r2SCAN run on zinc-blende Si0.5Ge0.5, P–O complex (P_Ge–O_i), an ordered alloy, charge -1, C2v symmetry, atom: the defect's P, with 4 Si and 1 O as neighbours finished: single-atom (Einstein) wavenumber (stiffest axis, with all other atoms held) = 358 cm-1, single-atom (Einstein) wavenumber (middle axis, with all other atoms held) = 344 cm-1, single-atom (Einstein) wavenumber (softest axis, with all other atoms held) = 280 cm-1
r2SCAN run on zinc-blende gallium arsenide (space group F-43m), N–Si complex (N_As–Si_As), charge -1, Cs symmetry, atom: the defect's Si, with 4 Ga as neighbours finished: single-atom (Einstein) wavenumber (stiffest axis, with all other atoms held) = 357 cm-1, single-atom (Einstein) wavenumber (middle axis, with all other atoms held) = 342 cm-1, single-atom (Einstein) wavenumber (softest axis, with all other atoms held) = 335 cm-1
r2SCAN run on orthorhombic hafnium oxide (space group Pca2_1), vacancy–H complex (V_O–H_i), charge -3, at a 3-fold site of O, C1 symmetry, atom: the defect's H, with 3 Hf and 2 O as neighbours (remark: the structure may be metastable in r2SCAN) finished: single-atom (Einstein) wavenumber (stiffest axis, with all other atoms held) = 1859 cm-1, single-atom (Einstein) wavenumber (middle axis, with all other atoms held) = 1174 cm-1, single-atom (Einstein) wavenumber (softest axis, with all other atoms held) = 817 cm-1
r2SCAN run on β-silicon nitride, Mg–Ti complex (Mg_Si–Ti_Si), charge -1, C1 symmetry, atom: the defect's Mg, with 4 N as neighbours finished: single-atom (Einstein) wavenumber (stiffest axis, with all other atoms held) = 501 cm-1, single-atom (Einstein) wavenumber (middle axis, with all other atoms held) = 455 cm-1, single-atom (Einstein) wavenumber (softest axis, with all other atoms held) = 378 cm-1